According to DFT-r2SCAN, SrGeH6 (R-3m) has an effective mass of electrons of 0.29 m_e. At the r²SCAN+D4 level, C4H6N2S3 (P21/c) shows an effective mass of electrons of 2.99 m_e. According to DFT-PBEsol, LiAgB2S4 (I-4) (strained +2.25% in shear between [110] and [001]) has an effective mass of electrons of 0.45 m_e. At the OFR2 level, HfMo2Se8 (P-3m1) (remark: doubtful) shows an effective mass of electrons of 0.80 m_e. According to rVV10, NiTa2Cl12 (P-1) (-3.6% strain along [100], no Poisson relaxation) (remark: doubtful) has an effective mass of electrons of 3.90 m_e. According to DFT-PBEsol, tetragonal yttrium niobate (I41/a) (+2% biaxial strain parallel to (001), zero out-of-plane strain) has an effective mass of electrons of 2.08 m_e. According to TASK, KOsAlH6 (P312) has an effective mass of electrons of 0.87 m_e. At the mBEEF level, Zr2Pd2InP (I-42d) (remark: doubtful) shows an effective mass of electrons of 0.57 m_e. At the DFT-HSE06 level, K3Na2AuO2Te (P-4m2) (+2% biaxial strain parallel to (001), zero out-of-plane strain) shows an effective mass of electrons of 1.01 m_e. According to r²SCAN+D3(BJ), W2HfS5Te (Cm) (remark: doubtful) has an effective mass of electrons of 1.81 m_e. According to SCAN, KCdCO3Cl (P-6m2) has an effective mass of electrons of 0.36 m_e. At the DFT-HSE06 level, Fr3KBr4 (Cmmm) (+3% uniaxial strain along [010]) shows an effective mass of electrons of 0.36 m_e. According to DFT-HSE06, 4H-SiC (P63mc) (+2.4% shear strain between [1-100] and [0001]) (remark: doubtful) has an effective mass of electrons of 0.34 m_e. Measurements on unstrained SiC (4H, P63mc) find an electron mass of 0.4 m_e (per valley with 3 valleys, used for Richardson constant on (0001)). According to DFT-PBEsol, CaInAlSe4 (I-4) (+2% biaxial strain parallel to (100)) has an effective mass of electrons of 0.26 m_e. At the DFT (LDA) level, Pb2MgSe3 (Immm) (+3% biaxial strain parallel to (001)) shows an effective mass of electrons of 0.19 m_e. At the HISS level, a nanosheet of WMoS3Se (in-plane uniaxial ε = -1%, ⊥ shortest lattice translation) shows an effective mass of electrons of 0.35 m_e. According to DFT-r2SCAN, CdAuF5 (P-1) (-0.75% biaxial strain parallel to (001)) (remark: doubtful) has an effective mass of electrons of 4.57 m_e. At the rVV10 level, CBrN (Pmmn) (under 1.5 GPa) shows an effective mass of electrons of 0.66 m_e. At the rVV10 level, C2H8CdN2O4Te2 (P21/c) (under 8 GPa) shows an effective mass of electrons of 1.05 m_e. According to DFT-PBEsol, CsNaCd2P2 (P4mm) (remark: doubtful: the gap is so narrow that the bands may be inverted) has an effective mass of electrons of 0.07 m_e. At the r²SCAN+D3(BJ) level, Ga3AlSe2S2 (P3m1) (+2.4% strain along [1-100], no Poisson relaxation) shows an effective mass of electrons of 0.49 m_e. At the vdW-DF2 level, Pb2AlNbO6 (Fm-3m) (remark: doubtful) shows an effective mass of electrons of 0.70 m_e. At the r²SCAN+D3(BJ) level, C5N4 (R3c) (remark: doubtful) shows an effective mass of electrons of 2.24 m_e. At the DFT-PBEsol level, SnGeO3 (Cmcm) shows an effective mass of electrons of 0.45 m_e. According to DFT-r2SCAN, R-niobia (+2% biaxial strain parallel to (010), zero out-of-plane strain) has an effective mass of electrons of 0.74 m_e. In the lab, unstrained Nb2O5 (phase not stated) shows an electron mass of 3 m_e (density-of-states). At the DFT-PBEsol level, LuAgTeSe (P2/m) shows an effective mass of electrons of 0.25 m_e. According to DFT-r2SCAN, Ag2HgSiSeTe3 (Cm) has an effective mass of electrons of 0.11 m_e. According to r²SCAN+D3(BJ), C2H12Ga2N2 (P21/c) (under 4 GPa) has an effective mass of electrons of 1.34 m_e. At the HSEsol level, RbInBiH (P3m1) shows an effective mass of electrons of 0.04 m_e. At the EV93 level, a nanosheet of LaI3 (lanthanum triiodide) (remark: doubtful) shows an effective mass of electrons of 4.52 m_e. According to MGGAC, ZnAg2SnS4 (I222) has an effective mass of electrons of 0.41 m_e. According to DFT-PBEsol, Ba2BiSbO6 (R-3) has an effective mass of electrons of 0.37 m_e.